DFT results

Task: estimate the HSE06 result for substitutional Zr on the Si site adjacent to an interstitial Li atom in quartz (SiO<sub>2</sub>) (P3<sub>2</sub>21, trigonal) (in its lowest form at each charge) (remark: not checked against measurements).
Answer: change in formation energy at a hydrostatic volume change of -1.5% (charge +1, Fermi level at the valence band top) 70 meV, change in formation energy at a hydrostatic volume change of +1.5% (charge +1, Fermi level at the valence band top) -61 meV, change in formation energy at -2% biaxial strain in the (001) plane (charge +1, Fermi level at the valence band top) 215 meV, change in formation energy at +2% biaxial strain in the (001) plane (charge +1, Fermi level at the valence band top) -162 meV, change in formation energy at -1% strain under uniaxial stress along [100] in the most favourable orientation (charge +1, Fermi level at the valence band top) -18 meV and change in formation energy at +1% strain under uniaxial stress along [100] in the most favourable orientation (charge +1, Fermi level at the valence band top) -69 meV

Task: estimate the HSE06 result for Sb on Ga's site in zinc-blende GaAs (F-43m) (in its lowest form at each charge).
Answer: change in formation energy at a hydrostatic volume change of -1.5% (charge 0) 144 meV, change in formation energy at a hydrostatic volume change of +1.5% (charge 0) -140 meV, change in formation energy at -2% biaxial strain in the (001) plane (charge 0) 198 meV, change in formation energy at +2% biaxial strain in the (001) plane (charge 0) -235 meV, change in formation energy at -1% strain under uniaxial stress along [110] (charge 0) 40 meV and change in formation energy at +1% strain under uniaxial stress along [110] (charge 0) -71 meV

Task: estimate the HSE06 result for substitutional Mg on the Hf site adjacent to substitutional Ti on the Hf site in monoclinic HfO<sub>2</sub> (P2<sub>1</sub>/c, monoclinic) (in its lowest form at each charge) (remark: not checked against measurements).
Answer: change in formation energy at a hydrostatic volume change of -1.5% (charge 0) -104 meV, change in formation energy at a hydrostatic volume change of +1.5% (charge 0) 108 meV, change in formation energy at -2% biaxial strain in the (001) plane (charge 0) -350 meV, change in formation energy at +2% biaxial strain in the (001) plane (charge 0) 180 meV, change in formation energy at -1% strain under uniaxial stress along [100] (charge 0) -28 meV and change in formation energy at +1% strain under uniaxial stress along [100] (charge 0) 32 meV

Task: estimate the HSE06 result for substitutional Mo on the In site adjacent to a native O interstitial in cubic In<sub>2</sub>O<sub>3</sub> (in its lowest form at each charge) (remark: not checked against measurements).
Answer: change in formation energy at a hydrostatic volume change of -1.5% (charge +1, Fermi level at the valence band top) 29 meV, change in formation energy at a hydrostatic volume change of +1.5% (charge +1, Fermi level at the valence band top) -38 meV, change in formation energy at -2% biaxial strain in the (001) plane in the most favourable orientation (charge +1, Fermi level at the valence band top) 58 meV, change in formation energy at +2% biaxial strain in the (001) plane in the most favourable orientation (charge +1, Fermi level at the valence band top) -78 meV, change in formation energy at -1% strain under uniaxial stress along [110] in the most favourable orientation (charge +1, Fermi level at the valence band top) -45 meV and change in formation energy at +1% strain under uniaxial stress along [110] in the most favourable orientation (charge +1, Fermi level at the valence band top) -54 meV